First-principles data

K2MgSiS4 in #121; AM05; hole effective mass (harmonic mean over directions) 1.400 m₀
Ti2BTe in R-3m; DFT-LDA; near-Fermi-level density of states (DOS, window half-width ≈ 0.2 eV) 0.650 states/eV per atom; mean Fermi speed 3.352 10⁵ m/s
ZrSn2S2Se4 in #12, at a pressure of 1 GPa; rVV10 (remark: without LO-TO splitting); top zone-centre optical mode 284 cm⁻¹
MgTiFe4 in F-43m; PET-OMat-S (machine-learned potential) (remark: without LO-TO splitting); top zone-centre optical mode 363 cm⁻¹
Cr6MnCoSn4 in I4mm; DFT-LDA; near-Fermi-level density of states (DOS, window half-width ≈ 0.4 eV) 1.085 states/eV per atom; maximum spin magnetic moment on a single atom 0.041 Bohr magnetons; mixing enthalpy with respect to P4mm Cr3MnSn2 and P4mm Cr3CoSn2 -7.672 meV atom⁻¹
ordered ScAl0.5Ga0.5 in #225; DFT (r2SCAN); atomic volume 19 Å^3/atom
Mg4AsPN6 in #8; DFT (r2SCAN); electron effective mass m* 0.34 m₀
Gd2In in #194; hybrid DFT (HSE06); magnetization M 5.1 Bohr magnetons per atom
Ge in I4/mmm; WC; theoretical band gap 0.0 eV
ordered Ta5Mo0.5W0.5 in #12, +1.5% biaxial strain parallel to (001), zero out-of-plane strain; DFT (PBEsol); lowest zone-centre optic mode frequency (negative when imaginary) 64.29 cm⁻¹
PTO in #11, +3% biaxial strain parallel to (100), zero out-of-plane strain; hybrid DFT (HSE06); theoretical band gap 4.2 eV
HfSi4C5 in Cm, on the lattice of GeSi4C5; HISS+SOC; theoretical band gap 0.0 eV